Computed values

optB88-vdW on rev-vdW-DF2 geometries gives an ordered monolayer of the alkene C20H40 (Si-H* + R-CH=CH2 → Si-CH2CH2R*, R = octadecyl) on (110) face of Si with one Si–H bond per top-layer atom (4.79 molecules per nm², 2 per cell) (remark: not checked against measurements) a per-molecule reaction energy ΔEr (from the uncoated surface and gaseous reactant, ΔEr < 0 favorable) of -3.46 eV.
r²SCAN+rVV10 on rev-vdW-DF2 geometries predicts that an ordered monolayer of the thiol C6H6S (R-SH → RS* + H*, R = phenyl, H* on a surface anion) on bare tetragonal SrTiO3(001), SrO-ended (4.95 molecules per nm², 3 per cell) (remark: not checked against measurements; protons moved, so the layer isn't quite the equation's product) has a per-molecule reaction energy ΔEr (from the uncoated surface and gaseous reactant, ΔEr < 0 favorable) of -1.64 eV.
r²SCAN+rVV10 on rev-vdW-DF2 geometries predicts that an ordered monolayer of the phosphonic acid C11H23O3P (R-PO(OH)2 → RPO3H* + H*, R = undec-10-enyl, H* on a surface anion) on clean anatase TiO₂(101) surface (5.17 molecules per nm², 2 per cell) (remark: not checked against measurements; protons moved, so the layer isn't quite the equation's product) has a per-molecule reaction energy ΔEr (from the uncoated surface and gaseous reactant, ΔEr < 0 favorable) of -2.86 eV.
BEEF-vdW on rev-vdW-DF2 geometries gives an ordered monolayer of the phosphonic acid C10H6F17O3P (R-PO(OH)2 → RPO3H* + ½ H2, R = 1H,1H,2H,2H-perfluorodecyl) on bare Cu(110) surface (3.72 molecules per nm², 2 per cell) (remark: not checked against measurements; a thicker slab binds a little more weakly) a per-molecule reaction energy ΔEr (from the uncoated surface and gaseous reactant, ΔEr < 0 favorable) of -2.41 eV.
rev-vdW-DF2 predicts that an ordered monolayer of the alcohol C18H38O (R-OH → RO* + H*, R = octadecyl, H* on a surface anion) on clean MgO(100) (4.55 molecules per nm², 2 per cell) (remark: not checked against measurements; protons moved, so the layer isn't quite the equation's product) has a per-molecule reaction energy ΔEr (from the uncoated surface and gaseous reactant, ΔEr < 0 favorable) of -2.27 eV and an area-normalized reaction energy with respect to the uncoated substrate and the vapor (negative values favorable) of -10.3 eV/nm².
rev-vdW-DF2 gives an ordered monolayer of the amine C6H7N (R-NH2 → RNH2*, R = phenyl) on bare ZrN(100) (3.18 molecules per nm², 1 per cell) (remark: not checked against measurements) a per-molecule reaction energy ΔEr (from the uncoated surface and gaseous reactant, ΔEr < 0 favorable) of -1.25 eV, an area-normalized reaction energy with respect to the uncoated substrate and the vapor (negative values favorable) of -4.0 eV/nm² and a bare-surface work function Φ0 of 2.73 eV.
BEEF-vdW on rev-vdW-DF2 geometries gives an ordered monolayer of the silanetriol C10H7F17O3Si (O-H* + R-Si(OH)3 → O-Si(OH)2R* + H2O, R = 1H,1H,2H,2H-perfluorodecyl) on α-quartz SiO2(10-10) with 7.6 vicinal silanols per nm² (3.82 molecules per nm², 1 per cell) (remark: not checked against measurements; the silanes aren't cross-linked) a per-molecule reaction energy ΔEr (from the uncoated surface and gaseous reactant, ΔEr < 0 favorable) of -1.06 eV.
optB88-vdW on rev-vdW-DF2 geometries gives an ordered monolayer of the phosphonic acid C8H19O3P (R-PO(OH)2 → RPO3H* + ½ H2, R = octyl) on bare Ni(111) surface (4.81 molecules per nm², 1 per cell) (remark: not checked against measurements) a per-molecule reaction energy ΔEr (from the uncoated surface and gaseous reactant, ΔEr < 0 favorable) of -2.49 eV.